DFT results

compound	space group	system	functional	remark	result
reaction of adsorbed cyclo[CH(O)CH2CH2CHCHCH2CH2CH] with adsorbed O to adsorbed cyclo[CCH2CH2CH(O)CHCH2CH2CH] and OH on Ru(0001)	-	-	rev-vdW-DF2	this method missed its lab check	energy barrier measured from the isolated adsorbed reactants 1.21 eV
Si-terminated TiSi(210) (lattice constants b < c < a) with adsorbed CCHCHCHCC	-	-	rev-vdW-DF2	-	q_ads (Bader) -3.05 e; ΔΦ (after minus before adsorption) at one adsorbate per 0.97 nm² -0.18 eV; highest adsorbate normal-mode frequency (harmonic approximation) 3060 cm-1
AgLi	I4_1/amd	crystal structure from r2SCAN	r2SCAN + Boltzmann transport with a constant relaxation time	this method missed its lab check on Hall coefficients for a constant mean free path; the lattice has imaginary phonons at 295 K in one or more functionals; the mean Hall coefficient's sign depends on the scattering that is assumed	low-field Hall coefficient R0 for H ∥ a at T = 295 K 0.157 ×10⁻¹⁰ m³/C; low-field ordinary RH (295 K, H ∥ c) 0.176 ×10⁻¹⁰ m³/C; directionally averaged low-field Hall coefficient R0 at T = 295 K 0.163 ×10⁻¹⁰ m³/C
reduced-density amorphous InGaZnO4 (ρ = 5.24 g cm⁻³)	-	O atom (bonded to 2 In and 1 Zn; 2.01 Å from the defect) at an O vacancy holding one H (charge +1; as H on metal; the missing O was bonded to 2 In, 1 Ga and 1 Zn; nearest metals Ga at 1.8 Å, Zn at 2.0 Å, In at 2.5 Å, In at 3.1 Å and In at 3.7 Å)	r²SCAN	not checked against measurements; a learned potential made the glass; without the cell's charged background, about 0.2 eV higher per unit of positive charge; with the core hole its sign may differ	O 1s BE shift (initial state only) vs. mean O BE of the defect-free film -0.54 eV; ΔEB(O 1s, initial state) with respect to the same site in the defect-free cell 0.10 eV
vacancy on an O site in a stack of amorphous HfO2 with TaN(001) electrodes on both sides	-	d = 1.9 Å from the electrode's outermost plane, interface 2, 2 Hf + 1 Ta coordination, 8.0×10¹³ cm^-2	LAK	one site in one model; the defect moves or rebonds away from this site	change in the electrode's Bader electron count caused by the defect 1.06
gaseous Co(SiCl3)	-	name: (trichlorosilyl)cobalt	ωB97M-V//ωB97X-D3(BJ)	a ground state's spin is unsure	Co-centred 4s character of the orbital holding the additional electron in the structurally relaxed anion 55 %; Si-centred 3s character of the orbital holding the additional electron in the structurally relaxed anion 15 %; Cl-centred 3p character of the orbital holding the additional electron in the structurally relaxed anion 5 %; fraction of the relaxed anion's excess-electron orbital outside the occupied free-atom shells 20 %; rms radius of the added electron's orbital at the anion equilibrium geometry 2.4 Å
wurtzite AlN doped with Si (18.8% of cation sites), charge-compensated by cation vacancies (6.25% of cation sites)	-	zero stress, single Al36Si9N48 SQS, lowest-energy unconstrained switching path found, 48 f.u. reversed	r²SCAN	not checked against measurements	activation barrier for ferroelectric switching 74.9 meV per formula unit
an antiparallel bilayer of GaS on H-MoTe2 in AbA CbbC stacking	-	sites lettered from the bottom, anions in capitals, strained to a common lattice	HSE06 on r2SCAN+rVV10 geometries	not checked against measurements	calculated E_gap 1.5 eV
Σ51 (1 1 10)[1-10] symmetric tilt grain boundary in bcc Nb	-	-	r²SCAN	-	largest interstitial void radius, measured to the nearest nucleus 2.06 Å
free-standing wurtzite (P6_3mc) AlN(11-20) slab with 10 cation layers	-	clean film held at +2% biaxial lattice strain	r2SCAN+rVV10	not checked against measurements	average bond distance in metal layer 1 counting inward from the surface (mean of top and bottom) 1.812 Å; average bond distance in metal layer 2 counting inward from the surface (mean of top and bottom) 1.899 Å; average bond distance in metal layer 3 counting inward from the surface (mean of top and bottom) 1.913 Å; average bond distance in metal layer 4 counting inward from the surface (mean of top and bottom) 1.905 Å; average bond distance in metal layer 5 counting inward from the surface (mean of top and bottom) 1.906 Å
(001)-oriented polar orthorhombic Hf0.5Zr0.5O2 (space group Pca2_1) between short-circuited titanium-terminated TiN(111) electrodes	-	8 cation planes thick, ordered alloy, rock-salt TiN strained to fit the film, abrupt single-domain model, polarization counted from cubic fluorite, with 1/6 O removed for each outermost cation at its top interface, polarized toward the top interface, at the interface that the polarization points away from	r2SCAN+rVV10	not checked against measurements	number of contacts from film Hf to electrode Ti, normalized by interface area 12.6 per nm²; shortest contact distance between film Hf and electrode Ti atoms 2.92 Å; mean contact distance d(Hf_film–Ti_electrode) 3.39 Å
a-HfO2 slab with 6.7 surface OH per nm²	-	reaction O-H* + BCl3 → O-BCl2* + HCl, A = 1.19 nm² per cell	ωB97M-V//r2SCAN+rVV10	r2SCAN+rVV10 missed its lab check on barriers; includes a surface proton's move; one patch of a glass that a learned potential made; the products lie above the transition state; the saddle covers only an earlier part of the step	surface reaction barrier starting from the adsorbed state 0.34 eV